Calculated properties

crystal	space group	system	theory	mean EB(Ir 4f7/2) with the core hole included [eV]	span of 4f7/2 XPS binding energies over all iridium sites [eV]
Sn3Ir2RuAc3	P-62m, No. 189	element: Ir	r²SCAN, with a core hole	59.20	0.00